Calculated properties

DFT-r2SCAN gives intermetallic Mg2VRh3 (Cmmm) a volume of 14.3 Å3/atom.
DFT-r2SCAN predicts that Y2Pt4Al3Ge (yttrium platinum aluminum germanide) (P-4m2) has a rigidity modulus of 47.6 GPa, a Young's modulus (Y) of 129 GPa, a lateral contraction ratio ν of 0.35, a theoretical density of 10.2 g cm⁻³, a modulus of hydrostatic compression of 144 GPa and a universal elastic anisotropy index of 0.36.
DFT-r2SCAN gives Cr12BP3 (P1) a n(Cr 3d) per atom summed over filled states of 5.1, a DOS-weighted average of E − EF over occupied Cr 3d states of -2.32 eV, a n(B 2p) per atom summed over filled states of 2.8, a DOS-weighted average of E − EF over occupied B 2p states of -3.41 eV, a n(P 3p) per atom summed over filled states of 3.7 and a DOS-weighted average of E − EF over occupied P 3p states of -5.30 eV.
GW (G0W0@r²SCAN) gives pyrite-type MgSe2 a theoretical minimum direct band gap of 3.45 eV, a quasiparticle weight at the valence band maximum of 0.78, a QP weight at the CBM of 0.78, a theoretical SOC-corrected band gap of 3.23 eV and a theoretical direct band gap with SOC of 3.43 eV.
Measurements on YMnO3 (hexagonal, P63cm) find an optical gap of 1.28 eV (single crystal, 298 K, absorption edge). DFT-HSE06 gives YMnO3 (yttrium manganese oxide) (P2_1/c) a theoretical minimum direct band gap of 3.19 eV.
DFT-r2SCAN predicts that Sr2Au3Ga4Si (strontium gold gallium silicide) (P-4m2) has a volume of 21.0 Å3/atom.
r²SCAN+rVV10 predicts that Hg3InAsSCl4 (P63mc) has a n(Hg 5d) per atom summed over filled states of 9.9, a barycentre of the filled part of the Hg 5d band referenced to the valence band edge Ev of -5.85 eV, a n(In 5s) per atom summed over filled states of 0.8, a barycentre of the filled part of the In 5s band referenced to the valence band edge Ev of -7.52 eV, a n(In 5p) per atom summed over filled states of 1.4 and a n(As 4s) per atom summed over filled states of 1.9.
DFT-r2SCAN gives intermetallic BaSr3Mg4 (P4/mmm) a real relative permittivity (n² − k²) at 633 nm of -3.5 and a dielectric loss factor ε″ at 633 nm wavelength of 13.